| formula | symmetry | system | experiment | functional | result |
|---|---|---|---|---|---|
| Pt2Si3 | No. 194 | - | - | MACE-MPA-0 (machine-learned potential) | frequency of the lowest Γ-point optical mode (negative values denote imaginary frequencies) 38.29 cm⁻¹ |
| ordered GaTe0.5Se0.5 | No. 186 | under biaxial strain of -3% in the (0001) plane | - | r2SCAN+rVV10 | frequency of the lowest Γ-point optical mode (negative values denote imaginary frequencies) 17.04 cm⁻¹ |
| Cs2PtC2 | P-3m1 | +4.5% uniaxial strain along [0001], other dimensions held | - | PBEsol | frequency of the lowest Γ-point optical mode (negative values denote imaginary frequencies) 27.19 cm⁻¹; average high-frequency dielectric constant 5.688; n_∞ (orientational average) 2.385 |
| MoNbN2 | No. 25 | - | - | MACE-MPA-0 (machine-learned potential) | frequency of the lowest Γ-point optical mode (negative values denote imaginary frequencies) 175.6 cm⁻¹ |
| TiSi3Ge4 | No. 215 | - | - | GFN1-xTB (tight binding) | frequency of the lowest Γ-point optical mode (negative values denote imaginary frequencies) 66.26 cm⁻¹ |
| CdAlInO4 | No. 160 | constrained to the InAlZnO4 lattice | - | PBEsol | frequency of the lowest Γ-point optical mode (negative values denote imaginary frequencies) 54.05 cm⁻¹; average high-frequency dielectric constant 4.281; n_∞ (orientational average) 2.069 |
| CsCaH3 (cesium calcium hydride) | No. 221 | - | - | r2SCAN+D4 | frequency of the lowest Γ-point optical mode (negative values denote imaginary frequencies) 117.5 cm⁻¹; average high-frequency dielectric constant 3.239; n_∞ (orientational average) 1.800; birefringence (n_e − n_o) 0.000 |
| Cd2AsCl | No. 160 | under biaxial strain of +2.4% in the (0001) plane | - | PBE | frequency of the lowest Γ-point optical mode (negative values denote imaginary frequencies) 18.55 cm⁻¹ |
| CaPbTi2O6 | I4mm | - | - | PBE | frequency of the lowest Γ-point optical mode (negative values denote imaginary frequencies) -40.38 cm⁻¹ |
| TiS2 (titanium disulfide) | No. 164 | (0001)-plane biaxial strain: +3%, cell clamped out of plane | - | PBE+D3(BJ) | frequency of the lowest Γ-point optical mode (negative values denote imaginary frequencies) 130.9 cm⁻¹ |
| Sr2PbNbO6 | Fm-3m | - | - | MACE-MPA-0 (machine-learned potential) | frequency of the lowest Γ-point optical mode (negative values denote imaginary frequencies) -207.6 cm⁻¹ |
| SrLiP | No. 189 | - | - | PBEsol | frequency of the lowest Γ-point optical mode (negative values denote imaginary frequencies) 99.01 cm⁻¹ |
| Ti3NbSi2Ge2 | No. 47 | - | - | PBE | frequency of the lowest Γ-point optical mode (negative values denote imaginary frequencies) 56.23 cm⁻¹ |
| Mn2FeNi | P4/mmm | - | - | MACE-MPA-0 (machine-learned potential) | frequency of the lowest Γ-point optical mode (negative values denote imaginary frequencies) 104.5 cm⁻¹ |
| 2H-SnS2 | P-3m1 | -3% uniaxial strain along [11-20] | unstrained SnS2 (P-3m1): electronic permittivity = 5.7 (along c, infrared reflectivity), refractive index = 2.16 (along c) | PBE+D3(BJ) | frequency of the lowest Γ-point optical mode (negative values denote imaginary frequencies) 195.5 cm⁻¹; average high-frequency dielectric constant 8.217; n_∞ (orientational average) 2.867 |
| Ca2H2ClBr | P4mm | -2% biaxial strain in the (001) plane | - | PBE+D3(BJ) | frequency of the lowest Γ-point optical mode (negative values denote imaginary frequencies) 104.1 cm⁻¹; average high-frequency dielectric constant 3.931 |
| AuNiSi2 | No. 31 | - | - | PET-OMat-S (machine-learned potential) | frequency of the lowest Γ-point optical mode (negative values denote imaginary frequencies) 44.14 cm⁻¹ |
| WGe2 | I4/mmm | - | - | PBE | frequency of the lowest Γ-point optical mode (negative values denote imaginary frequencies) 163.2 cm⁻¹ |
| NiAs-type nickel bismuthide | - | +2% [0001] uniaxial strain | - | PBEsol | frequency of the lowest Γ-point optical mode (negative values denote imaginary frequencies) 96.21 cm⁻¹ |
| ordered Mg0.5Cd0.5Al2O4 | No. 216 | - | - | SevenNet-0 (machine-learned potential) | frequency of the lowest Γ-point optical mode (negative values denote imaginary frequencies) 148.8 cm⁻¹ |
| Fe3PdCo3 | No. 146 | - | - | PET-OMat-S (machine-learned potential) | frequency of the lowest Γ-point optical mode (negative values denote imaginary frequencies) 122.8 cm⁻¹ |
| ordered Mg0.5Zn0.5SnO2 | No. 99 | - | - | SevenNet-0+D3(BJ) (machine-learned potential) | frequency of the lowest Γ-point optical mode (negative values denote imaginary frequencies) -30.65 cm⁻¹ |
| NiAs-type titanium arsenide | No. 194 | - | - | PBEsol | frequency of the lowest Γ-point optical mode (negative values denote imaginary frequencies) 190.3 cm⁻¹ |
| ordered Hf0.75Ti0.25C | No. 221 | - | - | PBEsol | frequency of the lowest Γ-point optical mode (negative values denote imaginary frequencies) 154.7 cm⁻¹ |